First-principles data

According to PBEsol, In2PO5 (P-1) (-0.5% biaxial strain in the (001) plane) has an E(ε) − E(0) of 0.531 meV/atom and a mean in-plane normal stress in the tension-positive convention of -1.041 GPa.
According to rigid-ion Morse (force field), MgZnO2 (R3m) (+3% biaxial strain in the (0001) plane, other dimensions held) has an E(ε) − E(0) of 19.35 meV/atom and a mean in-plane normal stress in the tension-positive convention of 8.123 GPa.
According to SevenNet-0 (machine-learned potential), a sheet of GeSb2SeTe3 (+2% uniaxial strain along a shortest lattice vector, other dimensions held) has an E(ε) − E(0) of 1.557 meV/atom and a σ_2D (uniaxial, tensile positive) of 1.113 N/m.
At the PET-MAD-S 1.6 (machine-learned potential) level, calcite-type InBO3 (R-3c) (-1% biaxial strain in the (0001) plane) shows an E(ε) − E(0) of 2.093 meV/atom and a mean in-plane normal stress in the tension-positive convention of -3.217 GPa.
According to LDA, hexagonal Ge2Sb2Te5 (P-3m1) (+2% uniaxial strain along [11-20]) has an E(ε) − E(0) of 2.473 meV/atom and an applied uniaxial stress (σ > 0 for tension) of 1.394 GPa.
At the MACE-MPA-0 (machine-learned potential) level, B2NP (Cm) (-0.75% biaxial strain in the (001) plane) shows an E(ε) − E(0) of 0.887 meV/atom and a mean in-plane normal stress in the tension-positive convention of -2.146 GPa.
At the PBE+D3(BJ) level, C (Fd-3m) (-2% biaxial strain in the (001) plane) shows an E(ε) − E(0) of 17.20 meV/atom and a mean in-plane normal stress in the tension-positive convention of -25.14 GPa.
According to rigid-ion Morse (force field), SnTiCaSrO6 (I-4) (-1% biaxial strain in the (100) plane) has an E(ε) − E(0) of 2.562 meV/atom and a mean in-plane normal stress in the tension-positive convention of -3.384 GPa.
According to PET-MAD-S 1.6 (machine-learned potential), CuMgSe2 (P3m1) (+1.5% shear strain between [11-20] and [0001]) has an E(ε) − E(0) of 0.263 meV/atom and a τ of 0.213 GPa.
According to SevenNet-0 (machine-learned potential), ordered Sn0.375Ge0.375Si0.25 (P3m1) (-0.5% biaxial strain in the (11-20) plane) has an E(ε) − E(0) of 0.278 meV/atom and a mean in-plane normal stress in the tension-positive convention of -0.322 GPa.
According to PBEsol, GaInO3 II (+3% uniaxial strain along [0001], other dimensions held) has an E(ε) − E(0) of 8.101 meV/atom and an applied uniaxial stress (σ > 0 for tension) of 7.713 GPa.
At the PET-MAD-S 1.6 (machine-learned potential) level, ordered Si0.5Ge0.5 (R3m) (+2.4% biaxial strain in the (0001) plane) shows an E(ε) − E(0) of 13.01 meV/atom and a mean in-plane normal stress in the tension-positive convention of 3.925 GPa.
At the SevenNet-l3i5 (machine-learned potential) level, TaSiC2 (P3m1) (+0.5% biaxial strain in the (10-10) plane) shows an E(ε) − E(0) of 0.626 meV/atom and a mean in-plane normal stress in the tension-positive convention of 1.613 GPa.
According to PBE, SnHfS4 (Imma) (-0.75% biaxial strain in the (010) plane) has an E(ε) − E(0) of 0.795 meV/atom and a mean in-plane normal stress in the tension-positive convention of -0.674 GPa.
According to PET-OMat-S (machine-learned potential), HfTi4CN4 (R3m) (-0.75% biaxial strain in the (0001) plane) has an E(ε) − E(0) of 1.744 meV/atom and a mean in-plane normal stress in the tension-positive convention of -3.676 GPa.
According to PET-OMAD-S (machine-learned potential), TiTaNbCo9 (P4mm) (+2.4% biaxial strain in the (001) plane) has an E(ε) − E(0) of 12.82 meV/atom and a mean in-plane normal stress in the tension-positive convention of 7.549 GPa.
According to PBEsol, Al2GaIn2N5 (R3m) (+2.4% biaxial strain in the (0001) plane, other dimensions held) has an E(ε) − E(0) of 16.58 meV/atom and a mean in-plane normal stress in the tension-positive convention of 8.514 GPa.
At the PBEsol level, ilmenite cadmium metastannate (R-3) (+2.4% uniaxial strain along [0001], other dimensions held) shows an E(ε) − E(0) of 3.562 meV/atom and an applied uniaxial stress (σ > 0 for tension) of 4.004 GPa.
According to PBEsol, Zn3S2Se (P3m1) (-4.5% biaxial strain in the (0001) plane) has an E(ε) − E(0) of 42.23 meV/atom and a mean in-plane normal stress in the tension-positive convention of -7.509 GPa.
According to PBEsol, Y2GaSc2N5 (I4/mmm) (+1% uniaxial strain along [100]) has an E(ε) − E(0) of 1.156 meV/atom and an applied uniaxial stress (σ > 0 for tension) of 2.979 GPa.
According to PBEsol, InGa6AlN8 (Pm) (+0.5% biaxial strain in the (010) plane) has an E(ε) − E(0) of 0.669 meV/atom and a mean in-plane normal stress in the tension-positive convention of 1.816 GPa.
According to PET-MAD-S 1.6+D3(BJ) (machine-learned potential), CdCl2 (R-3m) (+3% biaxial strain in the (0001) plane) has an E(ε) − E(0) of 9.273 meV/atom and a mean in-plane normal stress in the tension-positive convention of 1.929 GPa.
At the PET-OMAD-S (machine-learned potential) level, Ga3Ta (I4/mmm) (+1% biaxial strain in the (001) plane) shows an E(ε) − E(0) of 2.797 meV/atom and a mean in-plane normal stress in the tension-positive convention of 2.806 GPa.
According to r2SCAN+rVV10, Al3NSb2 (P3m1) (-2.4% biaxial strain in the (0001) plane) (remark: doubtful: it includes the strain energy of another functional's geometry) has an E(ε) − E(0) of 5.228 meV/atom.
According to PBE, lanthanum trihydride (LaH3) (Fm-3m) (+1% uniaxial strain along [110], other dimensions held) has an E(ε) − E(0) of 0.519 meV/atom and an applied uniaxial stress (σ > 0 for tension) of 1.548 GPa.
At the LDA level, SnSiGe2 (P-4m2) (-1% biaxial strain in the (001) plane) shows an E(ε) − E(0) of 1.797 meV/atom and a mean in-plane normal stress in the tension-positive convention of -1.203 GPa.
According to PET-OMat-S (machine-learned potential), BiGaFe3 (R-3m) (+1.6% biaxial strain in the (0001) plane) has an E(ε) − E(0) of 4.368 meV/atom and a mean in-plane normal stress in the tension-positive convention of 2.649 GPa.
According to PBEsol, Ga7P3Sb4 (R3m) (+2% uniaxial strain along [0001]) has an E(ε) − E(0) of 3.389 meV/atom and an applied uniaxial stress (σ > 0 for tension) of 2.287 GPa.
At the PET-OMat-S (machine-learned potential) level, ScAlN2 (R-3m) (+3% uniaxial strain along [11-20], other dimensions held) shows an E(ε) − E(0) of 11.45 meV/atom and an applied uniaxial stress (σ > 0 for tension) of 11.89 GPa.
According to r2SCAN, Zn3S2Te (I-4m2) (-4.5% biaxial strain in the (001) plane) has an E(ε) − E(0) of 26.75 meV/atom and a mean in-plane normal stress in the tension-positive convention of -4.484 GPa.
At the PBEsol+D3 level, a free-standing 2D crystal of cadmium(II) iodide (CdI2) (+1.5% biaxial strain in its plane) shows an E(ε) − E(0) of 3.114 meV/atom and an avg. in-plane σ_2D (tension > 0) of 0.637 N/m.
According to rigid-ion Morse (force field), Ti2SrCaO6 (Pmm2) (-0.5% biaxial strain in the (001) plane) (remark: doubtful) has an E(ε) − E(0) of 0.519 meV/atom and a mean in-plane normal stress in the tension-positive convention of -1.419 GPa.